DFT results

compound	case	theory	remark	result
the first transition state in the aqueous cleavage of the Si-O bond of Si(OSiH3)2F-OSiH3 (a cluster model of SiO2) by acetic acid	3 further explicit waters, etchant at 1 mol/L, associative path; at this point: Si-O forms	B3LYP-D4/C-PCM	-	d(Si–O) for the bond to the leaving group 1.637 Å; magnitude of the imaginary frequency ν‡ 76 cm^-1; internuclear distance of the nascent Si–O bond 2.188 Å; angle θ between the incipient bond and the bond to the leaving group (LG) 83 °
second intermediate in the cleavage of the Si–O bond of the SiO2 cluster model Si(OH)F2-OSiH3 by OH⁻ in aqueous solution	6 further explicit waters, etchant at 1 mol/L, associative path; at this point: adduct	B3LYP-D4/C-PCM	-	d(Si–O) for the bond to the leaving group 1.666 Å
first intermediate on the reaction path for Si–O cleavage by HF2⁻(aq) in SiO2 modeled as the Si(OH)2F-OSiH3 cluster	2 further explicit waters, etchant at 1 mol/L, associative path; at this point: adduct	B3LYP-D4/C-PCM	-	d(Si–O) for the bond to the leaving group 1.666 Å
second intermediate in the aqueous cleavage of the Si-O bond of Si(CH3)2F-OSiH3 (a cluster model of a low-k organosilicate) by water	3 further explicit waters, in pure water, associative path; at this point: adduct	B3LYP-D4/C-PCM	-	d(Si–O) for the bond to the leaving group 1.905 Å
the second transition state in the aqueous cleavage of the Si-O bond of Si(CH2OH)(OH)2-OSiH3 (a cluster model of a low-k film or a silane's monolayer) by water (helped by H3PO4)	3 further explicit waters, etchant at 1 mol/L, associative path; at this point: Si-O breaks and H transfer	B3LYP-D4/C-PCM	-	d(Si–O) for the bond to the leaving group 1.885 Å; magnitude of the imaginary frequency ν‡ 486 cm^-1
the first intermediate in the aqueous cleavage of the Si-O bond of SiF3-OAl(OH)3⁻ (a cluster model of a silicate of Al) by F⁻	3 further explicit waters, etchant at 1 mol/L, associative path; at this point: adduct	B3LYP-D4/C-PCM	continuum solvation is poor at so high a charge	d(Si–O) for the bond to the leaving group 1.606 Å
the first transition state in the aqueous cleavage of the Si-O bond of Si(OH)3-OSi(OH)2F (a cluster model of SiO2) by water (helped by H3PO4)	3 further explicit waters, etchant at 1 mol/L, associative path; at this point: Si-O forms	B3LYP-D4/C-PCM	-	d(Si–O) for the bond to the leaving group 1.642 Å; magnitude of the imaginary frequency ν‡ 136 cm^-1; internuclear distance of the nascent Si–O bond 2.217 Å; angle θ between the incipient bond and the bond to the leaving group (LG) 86 °
first transition state in aqueous cleavage of the Si-O bond of Si(CH3)(OH)2-OSi(OH)3 (cluster model of a low-k organosilicate) by H2PO4⁻	3 further explicit waters, etchant at 1 mol/L, associative path; at this point: Si-O forms	B3LYP-D4/C-PCM	-	d(Si–O) for the bond to the leaving group 1.656 Å; magnitude of the imaginary frequency ν‡ 106 cm^-1; internuclear distance of the nascent Si–O bond 2.189 Å; angle θ between the incipient bond and the bond to the leaving group (LG) 81 °
gas-phase reaction SiCl2(OCH3)2 + CH3OH → SiCl(OCH3)3 + HCl	-	ωB97X-D3(BJ)	-	Si-O distance (new bond, first product) 1.62 Å; BO_Mayer(Si–O) of the new bond in product 1 1.25; Hirshfeld atomic charge of silicon in product 1 0.51 e; H-Cl distance (new bond, second product) 1.28 Å; H–Cl Mayer bond order in the second product (new bond) 0.99
second intermediate in the aqueous cleavage of the Si-O bond of Si(OH)3-OB(OH)3⁻ (a cluster model of borosilicate glass) by H3PO4 with H3O⁺	3 further explicit waters, etchant at 1 mol/L, its parts already together, associative path; at this point: adduct	B3LYP-D4/C-PCM	-	d(Si–O) for the bond to the leaving group 1.974 Å
the first transition state in the aqueous cleavage of the Si-O bond of Si(OSiH3)(OH)2-OSiH3 (a cluster model of SiO2) by water	2 further explicit waters, in pure water, associative path; at this point: Si-O forms	B3LYP-D4/C-PCM	-	d(Si–O) for the bond to the leaving group 1.636 Å; magnitude of the imaginary frequency ν‡ 90 cm^-1; internuclear distance of the nascent Si–O bond 2.207 Å; angle θ between the incipient bond and the bond to the leaving group (LG) 82 °
product complex of the gas-phase ligand exchange Ni(dmap)2 + SiH(CH3)3 → NiH(dmap) + Si(CH3)3(OCH(CH2N(CH3)2)(CH3))	singlet; dmap: 1-dimethylamino-2-propoxide	ωB97X-D3(BJ)	-	Si-O internuclear distance for the bond formed in going from reactants to products 1.66 Å; Mayer bond order (MBO) of the Si–O bond created during the reaction 1.09
first intermediate in the aqueous cleavage of the Si-O bond of Si(OH)3-OB(OH)3⁻ (a cluster model of borosilicate glass) by HF2⁻ with NH4⁺	3 further explicit waters, etchant at 1 mol/L, its parts already together, associative path; at this point: adduct	B3LYP-D4/C-PCM	-	d(Si–O) for the bond to the leaving group 1.643 Å; length of the new Si-F bond 1.805 Å; ∠(new ligand–central atom–leaving group) 88 °
the first intermediate in the aqueous cleavage of the Si-O bond of Si(OH)3-OAs(OH)2 (a cluster model of arsenic-doped oxide) by HF with HCl	3 further explicit waters, etchant at 1 mol/L, its parts already together, associative path; at this point: adduct	B3LYP-D4/C-PCM	-	d(Si–O) for the bond to the leaving group 1.665 Å; length of the new Si-F bond 1.695 Å; ∠(new ligand–central atom–leaving group) 95 °
first intermediate in the aqueous cleavage of the Si-O bond of SiF3-OZr(OH)3 (a cluster model of a silicate of Zr) by HF	3 further explicit waters, etchant at 1 mol/L, associative path; at this point: adduct	B3LYP-D4/C-PCM	-	d(Si–O) for the bond to the leaving group 1.627 Å
first activated complex in the rupture of the Si-O bond of the SiO2 model cluster Si(OSiH3)F2-OSiH3 by H2O in aqueous medium	1 further explicit water, in pure water, associative path; at this point: Si-O forms	B3LYP-D4/C-PCM	-	d(Si–O) for the bond to the leaving group 1.616 Å; magnitude of the imaginary frequency ν‡ 150 cm^-1; internuclear distance of the nascent Si–O bond 2.279 Å; angle θ between the incipient bond and the bond to the leaving group (LG) 83 °